Mo₄Te₅S₃ (space group Cm) by r2SCAN+rVV10 => harmonic mean of the directional hole effective masses 2.174 m₀
K₂Al₃ (space group I4/mmm) by r²SCAN (remark: doubtful) => harmonic mean of the directional hole effective masses 0.550 m₀